Computed values

Mg2SSe [R-3m], +2.4% biaxial strain in the (11-20) plane, other dimensions held | PET-OMat-S (machine-learned potential) | strain energy per atom 10.41 meV per atom | mean in-plane normal stress in the tension-positive convention 3.450 GPa
WTiO4 [P-421m], (001)-plane biaxial strain: +4.5%, cell clamped out of plane | DFT (PBEsol) | average distance from each atom to its closest neighbor 2.005 Å | minimum distance from O to its nearest neighbors 1.993 Å | first-shell O bond distance (max.) 2.151 Å
Nb4TiCN4 [R3m], at 5 GPa | r2SCAN meta-GGA | lattice parameter along the a axis 3.081 Å | lattice parameter c 38.15 Å | mass per unit volume 7.746 g cm⁻³ | average distance from each atom to its closest neighbor 2.163 Å | minimum distance from Nb to its nearest neighbors 2.158 Å | first-shell Nb bond distance (max.) 2.247 Å
TiSiN2O [Cc], -1.2% biaxial strain in the (001) plane | DFT-LDA | strain energy per atom 2.244 meV per atom | mean in-plane normal stress in the tension-positive convention -2.104 GPa